Computed values

NbAs2 in C2/m, no. 12, As-site Li (8-fold site), site fraction 1/24 by r2SCAN meta-GGA => a-axis lattice constant 9.434 angstrom, unit cell dimension b 3.419 angstrom, cell length c 7.805 angstrom, avg. dopant–NN distance (8 neighbors) 2.860 angstrom, atomic volume change ΔΩ/Ω_0 0.064 %
hexagonal Ni3In, In-site Zr, site fraction 1/6 by PET-OMat-S (machine-learned potential) => substitution energy E_sub -1.55 eV
TlInTiF6 in Cm by r2SCAN meta-GGA => formation energy per atom -2.94 eV atom⁻¹
Pd2Al in Pnma, no. 62 by optB88-vdW => electronic DOS in a window of about ±0.4 eV centered on the Fermi energy 0.355 states/eV per atom
InSb, In-site Nb, site fraction 1/16 by MACE-MPA-0+D3(BJ) (machine-learned potential) => substitution energy E_sub 2.12 eV
ordered Sn0.125Ge0.25Si0.625 in P-42m, no. 111, Sn-site Ga, site fraction 1/4 by r2SCAN meta-GGA => calculated maximum gap around the Fermi energy 0.390 eV, calculated ε(lowest unoccupied) − ε(highest occupied) 0.000 eV
YB2C2 in I4/mcm, (101) surface, 10.6 Å film by WC => work function φ 3.10 eV
ScAlO3 perovskite in Pnma, no. 62, Sc-site Li, site fraction 1/8 by r2SCAN meta-GGA (remark: doubtful: the moment doesn't fit the electron count, so bands are partly filled on this k-mesh) => calculated maximum gap around the Fermi energy 4.621 eV, calculated ε(lowest unoccupied) − ε(highest occupied) 0.000 eV